Simulation summary

## KPbAsCl6 (space group P312)
r2SCAN+rVV10 shifted to the HSE06 gap results
long-wavelength refractive index: 1.97
ion-clamped dielectric constant: 3.87
RI at 589 nm: 2.04
zero-frequency electronic birefringence Δn(0): 0.045
birefringence at a wavelength of 589 nm: 0.052
reciprocal dispersive power: 17

## CsTa3O6(SeO3)2 (space group P-3m1)
r2SCAN shifted to the HSE06 gap results
long-wavelength refractive index: 1.94
ion-clamped dielectric constant: 3.78
RI at 589 nm: 1.99
zero-frequency electronic birefringence Δn(0): 0.169
birefringence at a wavelength of 589 nm: 0.189
reciprocal dispersive power: 27

## C16H19BrN2O2 (space group P21)
r2SCAN+rVV10 shifted to the HSE06 gap results
long-wavelength refractive index: 1.72
ion-clamped dielectric constant: 2.96
RI at 589 nm: 1.75
zero-frequency electronic birefringence Δn(0): 0.125
birefringence at a wavelength of 589 nm: 0.142
reciprocal dispersive power: 32

## Am5As2O10Cl (space group C2/m)
r2SCAN shifted to the HSE06 gap results
long-wavelength refractive index: 2.09
ion-clamped dielectric constant: 4.37
RI at 589 nm: 2.19
zero-frequency electronic birefringence Δn(0): 0.078
birefringence at a wavelength of 589 nm: 0.129
energy at which direct absorption first reaches 1 per micrometre: 2.71 eV